First-principles data

With harmonic transition-state theory on RPBE//rev-vdW-DF2, we obtain for the reaction Ru(Me-amd)2(CO)2* → Ru(Me-amd)2(CO)* + CO* on Ru(10-15) (Me-amd: N,N'-dimethylacetamidinate) (remark: DFT didn't follow the whole path) a log10 of the reaction probability per incident gas molecule at 300 °C of -0.3.